Calculated properties

According to HSE06 hybrid DFT, La₃CNCl₂ [R3m] has a calculated min. direct gap of 0.84 eV.

According to r2SCAN meta-GGA, a (010)-oriented Co₂NiSn₃ surface [Cmmm] has a surface energy of 1.13 J m⁻².

According to r2SCAN meta-GGA, BaAc9Ge2S8 [P4/nmm] has a ΔEf of -2.08 eV atom⁻¹.

At the HSE06+D3 level, YBiO₄ [I4₁/a] shows a calculated min. direct gap of 2.80 eV, a calculated Eg^SOC of 2.81 eV, a density of 7.86 g cm⁻³ and an energy relative to the most stable decomposition products of 8 meV per atom.

According to r2SCAN+rVV10, ordered GaSb₀.₂₅As₀.₇₅ [P3m1] has a shear modulus of 42 GPa and a Young modulus of 105 GPa.

At the r2SCAN+rVV10 level, the (20-21) surface of Cu3Ga [P63/mmc] shows a surface energy of 1.70 J m⁻².

According to r2SCAN meta-GGA, β-NaGaO₂ has an electronic contribution to the dielectric constant from r2SCAN of 2.90.

At the r2SCAN meta-GGA level, ZnGa8Al3As12 [P-42m] shows a shear modulus of 38 GPa and a Young modulus of 96 GPa.

According to r2SCAN meta-GGA, Nb₄V₁₂Au₈C₁₁ [P3m1] has a density of 10.34 g cm⁻³, a cohesive energy Ec of 5.97 eV atom⁻¹ and a total density of states (TDOS) at EF of 0.616 per eV per atom.

According to HSE06 hybrid DFT, La3RhO7 [Cmcm] has a calculated E_gap of 0.99 eV.

At the r2SCAN meta-GGA level, HfCo₂ [P6₃/mmc] shows a density of 12.08 g cm⁻³, an energy relative to the most stable decomposition products of 48 meV per atom, a cohesive energy Ec of 5.54 eV atom⁻¹ and a total density of states (TDOS) at EF of 0.86 per eV per atom.

According to r2SCAN+rVV10, a (001)-oriented Mo₃N₅ surface [Cmcm] has a WF of 4.66 eV.

According to a learned potential, on a structure that the potential relaxed and DFT didn't, LaZr2RuTe [P4/nmm] has an equilibrium volume V0 from ML force field relaxation only (no DFT relaxation) of 23.37 Å³/atom, a MLFF formation energy E_form of the MLFF-optimised structure without DFT re-optimisation of -0.833 eV atom⁻¹ and an energy relative to competing phases from a machine-learning potential, on a geometry optimized with the potential but not with DFT of 160 meV per atom.

At the r2SCAN meta-GGA level, LuSiO [R-3m] shows a K0 of 119 GPa.

According to r2SCAN meta-GGA, CeHfO2N [Pna21] has a calculated E_gap of 0.89 eV.

At the r2SCAN meta-GGA level, LiCuO₂ [C2/m] shows a K0 of 92 GPa.

According to r2SCAN meta-GGA, Hf₉V₁₁Si₁₀ [P4] has a shear modulus of 69 GPa and a Young modulus of 182 GPa.

At the DFT (PBEsol) level, YPtPb [P-62m] shows a shear modulus of 38 GPa and a Young modulus of 101 GPa.

According to r2SCAN meta-GGA, Na₃Be₂ZnP₃ [P-62m] has a magnetic moment per atom of 0.00 μB/atom.

At the RPBE level, a (0001)-oriented CaYSi₂Te₆ surface [R3] shows a H₂O adsorption energy using the revised PBE functional of Hammer, Hansen and Nørskov of -0.03 eV.

According to r2SCAN meta-GGA, BaYHf₂N₄ [R-3m] has a K0 of 173 GPa.

According to r2SCAN meta-GGA, PbMg2Zn7SnTeO16 [C2221] has a density of 6.27 g cm⁻³, an energy relative to the most stable decomposition products of 19 meV per atom and a cohesive energy Ec of 4.13 eV atom⁻¹.

At the r2SCAN+rVV10 level, Sn₃(SO₄)₂(SeO₄)₄ [P-3] shows a splitting between the lowest and next conduction bands at the conduction band minimum of 0.31 eV, a minimum splitting between the top two valence bands near the VBM of 0.00 eV, a smallest principal effective mass of holes of 36.58 m0, a highest hole effective mass in any crystal direction of 40.71 m0, a depth of the highest opposite-spin valence state below the valence band maximum of 0.00 eV and an energy separation between the highest and second-highest valence bands at the VBM k-point of 0.08 eV.

According to r2SCAN meta-GGA, Ca₂Zr₃O₈ [P-1] has a ΔEf of -3.55 eV atom⁻¹.

At the DD-RSH-CAM with spin-orbit coupling level, Ga₅V₄O₁₆(PO₄)·H₂O [P1] shows a calculated E_gap of 7.97 eV.

According to r2SCAN meta-GGA, GdTiNbO₆ [P2₁/c] has a K0 of 162 GPa.

According to optB86b-vdW, Bi₅HgO₅(NO₃)₄F₃ [P1] has a magnetic moment per atom of 0.00 μB/atom.

At the r2SCAN meta-GGA level, Fe₃Ir₂Ga [Immm] shows a magnetic moment per atom of 1.61 μB/atom.

According to r2SCAN+rVV10, Ti₁₃Se₁₀S₁₆ [P-3m1] has a ΔEf of -1.40 eV atom⁻¹.

According to r2SCANh, Be₇Ge₈SiP₁₆ [P-4] has a magnetic moment per atom of 0.00 μB/atom.

According to r2SCAN meta-GGA, the (100) surface of CsCl-type LiPd [Pm-3m] has a surface energy of 1.24 J m⁻².

At the r2SCAN meta-GGA level, a (311)-oriented Hf₃ReOs₂N surface [Fd-3m] shows a surface energy of 2.91 J m⁻².